{"compound": "rhombohedral Ca₂LaNi₃Pt₆", "space_group": "R3̄m, no. 166", "method": "r2SCAN", "plasma frequency [eV]": 3.22, "rms Fermi velocity [×10⁵ m/s]": 3.51, "resistivity times mean free path [×10⁻¹⁶ Ω m²]": 17.7, "lowest plasma frequency [eV]": 2.41, "highest plasma frequency [eV]": 3.56, "resistivity times mean free path along best axis [×10⁻¹⁶ Ω m²]": 15.1}
{"compound": "cubic La₄Os₆O₁₉", "space_group": "I23, no. 197", "method": "r2SCAN", "plasma frequency [eV]": 0.20, "rms Fermi velocity [×10⁵ m/s]": 1.11, "spin polarisation of current [%]": -99}
{"compound": "Zr2VAgN", "space_group": "P4/mmm", "method": "r2SCAN", "plasma frequency [eV]": 2.99, "rms Fermi velocity [×10⁵ m/s]": 3.24, "resistivity times mean free path [×10⁻¹⁶ Ω m²]": 19.1, "lowest plasma frequency [eV]": 2.51, "highest plasma frequency [eV]": 3.21, "resistivity times mean free path along best axis [×10⁻¹⁶ Ω m²]": 17.6}
{"compound": "tetragonal TaV₅W₄", "space_group": "P4/mmm, no. 123", "method": "r2SCAN", "plasma frequency [eV]": 6.40, "rms Fermi velocity [×10⁵ m/s]": 4.73, "resistivity times mean free path [×10⁻¹⁶ Ω m²]": 6.22, "lowest plasma frequency [eV]": 5.10, "highest plasma frequency [eV]": 6.96, "resistivity times mean free path along best axis [×10⁻¹⁶ Ω m²]": 5.16}
{"compound": "monoclinic Ca₂Ru₂B₂C", "space_group": "C2/m, no. 12", "method": "r2SCAN", "plasma frequency [eV]": 3.15, "rms Fermi velocity [×10⁵ m/s]": 3.14, "resistivity times mean free path [×10⁻¹⁶ Ω m²]": 18.7, "lowest plasma frequency [eV]": 1.64, "highest plasma frequency [eV]": 3.73, "resistivity times mean free path along best axis [×10⁻¹⁶ Ω m²]": 13.6}
{"compound": "Ca4Pd", "space_group": "I41/amd", "method": "r2SCAN", "plasma frequency [eV]": 2.79, "rms Fermi velocity [×10⁵ m/s]": 4.20, "resistivity times mean free path [×10⁻¹⁶ Ω m²]": 28.1, "lowest plasma frequency [eV]": 2.76, "highest plasma frequency [eV]": 2.87, "resistivity times mean free path along best axis [×10⁻¹⁶ Ω m²]": 26.1}
{"compound": "FeCoAlB2", "space_group": "Amm2", "method": "r2SCAN", "plasma frequency [eV]": 3.61, "rms Fermi velocity [×10⁵ m/s]": 3.14, "resistivity times mean free path [×10⁻¹⁶ Ω m²]": 15.9, "lowest plasma frequency [eV]": 2.45, "highest plasma frequency [eV]": 4.14, "resistivity times mean free path along best axis [×10⁻¹⁶ Ω m²]": 12.3}
{"compound": "Mg2Pt4Al3", "space_group": "Cmce", "method": "r2SCAN", "plasma frequency [eV]": 4.23, "rms Fermi velocity [×10⁵ m/s]": 5.95, "resistivity times mean free path [×10⁻¹⁶ Ω m²]": 17.6, "lowest plasma frequency [eV]": 3.75, "highest plasma frequency [eV]": 5.00, "resistivity times mean free path along best axis [×10⁻¹⁶ Ω m²]": 13.2}
{"compound": "tetragonal HfCoPt₂", "space_group": "I4/mmm, no. 139", "method": "r2SCAN", "plasma frequency [eV]": 4.65, "rms Fermi velocity [×10⁵ m/s]": 5.52, "resistivity times mean free path [×10⁻¹⁶ Ω m²]": 14.0, "lowest plasma frequency [eV]": 4.17, "highest plasma frequency [eV]": 5.49, "resistivity times mean free path along best axis [×10⁻¹⁶ Ω m²]": 9.69}
{"compound": "monoclinic Cu₃Se₄", "space_group": "C2/m, no. 12", "method": "r2SCAN", "plasma frequency [eV]": 3.89, "rms Fermi velocity [×10⁵ m/s]": 4.58, "resistivity times mean free path [×10⁻¹⁶ Ω m²]": 16.8, "lowest plasma frequency [eV]": 2.53, "highest plasma frequency [eV]": 4.50, "resistivity times mean free path along best axis [×10⁻¹⁶ Ω m²]": 13.6}
{"compound": "CaMgSb2", "space_group": "Pnma", "method": "r²SCAN+rVV10", "plasma frequency [eV]": 1.26, "rms Fermi velocity [×10⁵ m/s]": 4.43, "resistivity times mean free path [×10⁻¹⁶ Ω m²]": 215, "lowest plasma frequency [eV]": 0.21, "highest plasma frequency [eV]": 2.02, "resistivity times mean free path along best axis [×10⁻¹⁶ Ω m²]": 97.7}
{"compound": "cubic Ba₂GaSn₆", "space_group": "Fm3̄m, no. 225", "method": "r2SCAN", "plasma frequency [eV]": 3.19, "rms Fermi velocity [×10⁵ m/s]": 5.18, "resistivity times mean free path [×10⁻¹⁶ Ω m²]": 26.9}
{"compound": "ThCr2Si2-type LaIr₂Si₂", "method": "r2SCAN", "plasma frequency [eV]": 4.10, "rms Fermi velocity [×10⁵ m/s]": 6.20, "resistivity times mean free path [×10⁻¹⁶ Ω m²]": 18.8, "lowest plasma frequency [eV]": 3.32, "highest plasma frequency [eV]": 5.32, "resistivity times mean free path along best axis [×10⁻¹⁶ Ω m²]": 11.6}
{"compound": "tetragonal SrCoAuP", "space_group": "P4/nmm, no. 129", "method": "r2SCAN", "plasma frequency [eV]": 4.06, "rms Fermi velocity [×10⁵ m/s]": 4.93, "resistivity times mean free path [×10⁻¹⁶ Ω m²]": 16.6, "lowest plasma frequency [eV]": 1.67, "highest plasma frequency [eV]": 4.83, "resistivity times mean free path along best axis [×10⁻¹⁶ Ω m²]": 12.3}
{"compound": "tetragonal V₂Co₂Rh", "space_group": "P4/mbm, no. 127", "method": "r2SCAN", "plasma frequency [eV]": 3.20, "rms Fermi velocity [×10⁵ m/s]": 2.72, "resistivity times mean free path [×10⁻¹⁶ Ω m²]": 14.2, "lowest plasma frequency [eV]": 2.53, "highest plasma frequency [eV]": 4.22, "resistivity times mean free path along best axis [×10⁻¹⁶ Ω m²]": 8.88}
{"compound": "cubic Ba₄Bi₃", "space_group": "I4̄3d, no. 220", "method": "r²SCAN+rVV10", "plasma frequency [eV]": 1.57, "rms Fermi velocity [×10⁵ m/s]": 1.89, "resistivity times mean free path [×10⁻¹⁶ Ω m²]": 43.8}
{"compound": "tetragonal RhIr₂InB", "space_group": "P4/mmm, no. 123", "method": "r2SCAN", "plasma frequency [eV]": 3.72, "rms Fermi velocity [×10⁵ m/s]": 3.80, "resistivity times mean free path [×10⁻¹⁶ Ω m²]": 14.0, "lowest plasma frequency [eV]": 3.60, "highest plasma frequency [eV]": 3.77, "resistivity times mean free path along best axis [×10⁻¹⁶ Ω m²]": 13.9}
{"compound": "orthorhombic SrCa₅", "space_group": "Amm2, no. 38", "method": "r2SCAN", "plasma frequency [eV]": 1.44, "rms Fermi velocity [×10⁵ m/s]": 2.84, "resistivity times mean free path [×10⁻¹⁶ Ω m²]": 74.2, "lowest plasma frequency [eV]": 1.26, "highest plasma frequency [eV]": 1.68, "resistivity times mean free path along best axis [×10⁻¹⁶ Ω m²]": 55.8}
{"compound": "Sr3Mg4Si4", "space_group": "Immm", "method": "r2SCAN", "plasma frequency [eV]": 1.32, "rms Fermi velocity [×10⁵ m/s]": 4.44, "resistivity times mean free path [×10⁻¹⁶ Ω m²]": 135, "lowest plasma frequency [eV]": 0.61, "highest plasma frequency [eV]": 2.02, "resistivity times mean free path along best axis [×10⁻¹⁶ Ω m²]": 64.1}
{"compound": "cubic ScNiPtZn", "space_group": "F4̄3m, no. 216", "method": "r2SCAN", "plasma frequency [eV]": 6.01, "rms Fermi velocity [×10⁵ m/s]": 5.98, "resistivity times mean free path [×10⁻¹⁶ Ω m²]": 8.51}
{"compound": "Fe8N", "space_group": "I4/mmm", "method": "r2SCAN", "plasma frequency [eV]": 2.89, "rms Fermi velocity [×10⁵ m/s]": 3.18, "resistivity times mean free path [×10⁻¹⁶ Ω m²]": 21.7, "lowest plasma frequency [eV]": 2.74, "highest plasma frequency [eV]": 2.96, "resistivity times mean free path along best axis [×10⁻¹⁶ Ω m²]": 21.5}
{"compound": "tetragonal YTaRh₂", "space_group": "P4/mmm, no. 123", "method": "r2SCAN", "plasma frequency [eV]": 4.18, "rms Fermi velocity [×10⁵ m/s]": 3.98, "resistivity times mean free path [×10⁻¹⁶ Ω m²]": 12.8, "lowest plasma frequency [eV]": 2.57, "highest plasma frequency [eV]": 4.79, "resistivity times mean free path along best axis [×10⁻¹⁶ Ω m²]": 10.1}
{"compound": "tetragonal La₄PTe₃", "space_group": "I4/mmm, no. 139", "method": "r²SCAN+rVV10", "plasma frequency [eV]": 4.08, "rms Fermi velocity [×10⁵ m/s]": 6.54, "resistivity times mean free path [×10⁻¹⁶ Ω m²]": 19.9, "lowest plasma frequency [eV]": 3.01, "highest plasma frequency [eV]": 4.52, "resistivity times mean free path along best axis [×10⁻¹⁶ Ω m²]": 16.5}
{"compound": "monoclinic NaReBr₆", "space_group": "C2/m, no. 12", "method": "r²SCAN+rVV10", "plasma frequency [eV]": 0.93, "rms Fermi velocity [×10⁵ m/s]": 1.48, "resistivity times mean free path [×10⁻¹⁶ Ω m²]": 88.9, "lowest plasma frequency [eV]": 0.69, "highest plasma frequency [eV]": 1.27, "resistivity times mean free path along best axis [×10⁻¹⁶ Ω m²]": 52.4}
{"compound": "tetragonal Na₂HfReO₆", "space_group": "I4/m, no. 87", "method": "r2SCAN", "plasma frequency [eV]": 3.37, "rms Fermi velocity [×10⁵ m/s]": 4.64, "resistivity times mean free path [×10⁻¹⁶ Ω m²]": 20.2, "lowest plasma frequency [eV]": 3.30, "highest plasma frequency [eV]": 3.51, "resistivity times mean free path along best axis [×10⁻¹⁶ Ω m²]": 18.8}
{"compound": "orthorhombic Mg₈RhIr₂", "space_group": "Immm, no. 71", "method": "r2SCAN", "plasma frequency [eV]": 4.38, "rms Fermi velocity [×10⁵ m/s]": 5.77, "resistivity times mean free path [×10⁻¹⁶ Ω m²]": 15.7, "lowest plasma frequency [eV]": 3.35, "highest plasma frequency [eV]": 5.08, "resistivity times mean free path along best axis [×10⁻¹⁶ Ω m²]": 12.5}
{"compound": "Y2InSi", "space_group": "P21/m", "method": "r2SCAN", "plasma frequency [eV]": 3.20, "rms Fermi velocity [×10⁵ m/s]": 3.86, "resistivity times mean free path [×10⁻¹⁶ Ω m²]": 19.6, "lowest plasma frequency [eV]": 1.82, "highest plasma frequency [eV]": 4.59, "resistivity times mean free path along best axis [×10⁻¹⁶ Ω m²]": 9.63}
{"compound": "orthorhombic BaSr₃Ir", "space_group": "Pmn2₁, no. 31", "method": "r²SCAN+rVV10", "plasma frequency [eV]": 2.15, "rms Fermi velocity [×10⁵ m/s]": 3.43, "resistivity times mean free path [×10⁻¹⁶ Ω m²]": 38.3, "lowest plasma frequency [eV]": 1.94, "highest plasma frequency [eV]": 2.31, "resistivity times mean free path along best axis [×10⁻¹⁶ Ω m²]": 34.6}
{"compound": "monoclinic Ca₅Pt", "space_group": "C2/m, no. 12", "method": "r2SCAN", "plasma frequency [eV]": 2.96, "rms Fermi velocity [×10⁵ m/s]": 4.26, "resistivity times mean free path [×10⁻¹⁶ Ω m²]": 26.1, "lowest plasma frequency [eV]": 2.54, "highest plasma frequency [eV]": 3.35, "resistivity times mean free path along best axis [×10⁻¹⁶ Ω m²]": 22.1}
{"compound": "BaRhSn2Ge", "space_group": "I4mm", "method": "r2SCAN", "plasma frequency [eV]": 3.64, "rms Fermi velocity [×10⁵ m/s]": 5.22, "resistivity times mean free path [×10⁻¹⁶ Ω m²]": 21.6, "lowest plasma frequency [eV]": 3.35, "highest plasma frequency [eV]": 4.16, "resistivity times mean free path along best axis [×10⁻¹⁶ Ω m²]": 16.6}
{"compound": "Mg3Pt2In", "space_group": "Fd-3m", "method": "r2SCAN", "plasma frequency [eV]": 3.35, "rms Fermi velocity [×10⁵ m/s]": 4.61, "resistivity times mean free path [×10⁻¹⁶ Ω m²]": 21.9}
{"compound": "rhombohedral Y₂RhAl₃", "space_group": "R3̄m, no. 166", "method": "r2SCAN", "plasma frequency [eV]": 3.91, "rms Fermi velocity [×10⁵ m/s]": 4.62, "resistivity times mean free path [×10⁻¹⁶ Ω m²]": 16.0, "lowest plasma frequency [eV]": 3.89, "highest plasma frequency [eV]": 3.97, "resistivity times mean free path along best axis [×10⁻¹⁶ Ω m²]": 14.1}